DFT results

Within optB88-vdW, Al5GaP6 [P31m, #157] (remark: doubtful: it includes the strain energy of another functional's geometry) is found to have a ΔHf of -0.7 eV/atom.

L12 Fe3Al [Pm-3m] was studied in EAM (force field), where its wavenumber of the lowest-lying optical phonon at the Brillouin zone centre (negative if imaginary) equals 153.0 cm-1.

Within PBE, TaNbN2 [Imm2] is found to have a crystallographic density Dx of 11.45 g/cm^3, a mean distance to the closest neighbouring atom of 2.226 angstrom, a lattice parameter a of 2.913 angstrom, a b lattice parameter of 2.915 angstrom, a cell length c of 10.31 angstrom and a N-site bond length averaged over the 6 nearest neighbours of 2.239 angstrom.

ScMg2TaS6 [Fm-3m, #225] was studied in PBEsol (remark: doubtful: it includes the strain energy of another functional's geometry), where its ΔHf equals -0.8 eV/atom.

CsIn4Se3 [P4/mmm, #123] was studied in LDA, where its ΔHf equals -0.3 eV/atom.

Within PBE+D3(BJ), GaAl2B3N6 [Amm2, #38] (at 2 GPa) is found to have a V/N of 11 Å³/atom.

B3 beryllium selenide (-1.2% uniaxial strain along [111]) was studied in GFN1-xTB (tight binding), where its strain-induced change in total energy equals 1.532 meV/atom and its uniaxial stress (tension positive) equals -2.425 GPa.

A 2D sheet of Zr2PtSe6 was studied in LDA, where its electron affinity χ equals 4.9 eV.

In5BN6 [Cm] was studied in SevenNet-l3i5 (machine-learned potential), where its wavenumber of the lowest-lying optical phonon at the Brillouin zone centre (negative if imaginary) equals 84.30 cm-1.

Within PBE, KBiNb2O6 [P4/mmm, #123] (at 10 GPa) is found to have a D(E) averaged from about 0.2 eV below to about 0.2 eV above EF of 0.402 states/eV per atom.

Within PET-OMat-S (machine-learned potential), HfSiN2 [P4/mmm] is found to have a bulk elastic modulus of 191 GPa.

Within PBEsol, Na2CoHfO4 [C2/m, #12] is found to have a V/N of 11 Å³/atom.